Formula & Theory & Remark & Result & measured \\
\hline
NaCl(110) on an YScO$_{3}$(001) substrate, coincidence cell 3 & r²SCAN+rVV10 with HSE06 band edges & - & valence band step from YScO$_{3}$ to NaCl -1.31 eV; conduction band step from YScO$_{3}$ to NaCl -0.932 eV & - \\
P42/mnm MgF2(110) on R-3m RbNdO2(0001), fit 2 & r²SCAN+rVV10 with HSE06 band edges & 4f levels left out & valence band step from RbNdO$_{2}$ to MgF$_{2}$ -8.62 eV; conduction band step from RbNdO$_{2}$ to MgF$_{2}$ -3.77 eV & - \\
Fm-3m Mg2Ge(110) on F-43m GaSb(110) & r²SCAN+rVV10 with HSE06 band edges & - & valence band step from GaSb to Mg$_{2}$Ge 0.0222 eV; conduction band step from GaSb to Mg$_{2}$Ge -0.171 eV & - \\
GaAs(110) on a Ge(110) substrate & r²SCAN+rVV10 with HSE06 band edges & - & valence band step from Ge to GaAs -0.578 eV; conduction band step from Ge to GaAs 0.0572 eV & the interface of GaAs with Ge: valence band offset 0.55 eV (in size, p-Ge on N,P-GaAs, C-V intercept); the interface of Ge with GaAs: conduction band offset 0.27 eV (GaAs's edge is the higher) \\
SrF$_{2}$(110) on a WSe$_{2}$(0001) substrate & r²SCAN+rVV10 with HSE06 band edges & - & valence band step from WSe$_{2}$ to SrF$_{2}$ -3.44 eV; conduction band step from WSe$_{2}$ to SrF$_{2}$ 4.22 eV & - \\
Fm-3m NaCl(110) on Cmc21 HfGeTe4(010) & r²SCAN+rVV10 with HSE06 band edges & - & valence band step from HfGeTe$_{4}$ to NaCl -3.02 eV; conduction band step from HfGeTe$_{4}$ to NaCl 3.02 eV & - \\
GaSb(110) on a NdSe$_{2}$(100) substrate & r²SCAN+rVV10 with HSE06 band edges & 4f levels left out & valence band step from NdSe$_{2}$ to GaSb 0.687 eV; conduction band step from NdSe$_{2}$ to GaSb 0.858 eV & - \\
NaCl(100) on a Li$_{2}$O(111) substrate, coincidence cell 2 & r²SCAN+rVV10 with HSE06 band edges & - & valence band step from Li$_{2}$O to NaCl -2.38 eV; conduction band step from Li$_{2}$O to NaCl -2.36 eV & - \\